Calculations on Br substituting for S (site 2 of 8) in MoVSn2S8 in P3m1 (1 in 32) with mBEEF (remark: doubtful: it includes the strain energy of another functional's geometry) yield a substitution energy E_sub of -0.4 eV.

With r²SCAN+rVV10, we obtain for Pb incorporated on the Ag sublattice (Pb_Ag) in SnMnAg2S4 in I-42m (1 out of 8) a substitution energy E_sub of 0.6 eV.

With r²SCAN, we obtain for Mg incorporated on the Ti sublattice (Mg_Ti) (next to 1 C) in GaTi3C in C2/m (1 out of 18) a substitution energy E_sub of 1.2 eV.

Calculations on Se substituting for As in In6P5As in Pm (1 in 4) with MACE-MPA-0 (machine-learned potential) yield a substitution energy E_sub of -0.3 eV.

With GGA-PBEsol, we obtain for P incorporated on the N sublattice (P_N) (next to 6 Zr) in ordered Hf0.25Zr0.75N in P4/mmm (1 out of 16) a substitution energy E_sub of 3.4 eV.

Calculations on a B substitutional on Zn in kesterite Cu2ZnGeTe4 (substituted fraction x = 1/5) with HSE06 (remark: doubtful: it includes the strain energy of another functional's geometry) yield a substitution energy E_sub of 2.8 eV.

Calculations on Ni substituting for Au (next to 5 Au, 4 Sc and 1 V) in ScVAu4 in P4/mmm (1 in 16) with GGA-PBEsol yield a substitution energy E_sub of 0.5 eV.

Calculations on N incorporated on the O sublattice (N_O) in Al2Zr3O in P4132 (1 out of 4) with r²SCAN+D3(BJ)-ATM yield a substitution energy E_sub of 2.0 eV.

Calculations on Bi incorporated on the Te sublattice (Bi_Te) (site 2 of 7) in Hg6CdTe7 in Cm (1 out of 21) with HSE06 yield a substitution energy E_sub of 1.7 eV.

With GGA-PBEsol, we obtain for S incorporated on the P sublattice (S_P) (site 3 of 7) in Al2GaIn4P7 in Imm2 (1 out of 14) a substitution energy E_sub of 0.2 eV.

With r²SCAN, we obtain for Ag incorporated on the Zn sublattice (Ag_Zn) in Zn6TaTi2 in P6/mmm (1 out of 18) a substitution energy E_sub of 0.9 eV.

Calculations on Ni incorporated on the Co sublattice (Ni_Co) in Ga5CoU in P4/mmm (1 out of 4) with PET-OMat-S (machine-learned potential) yield a substitution energy E_sub of -0.1 eV.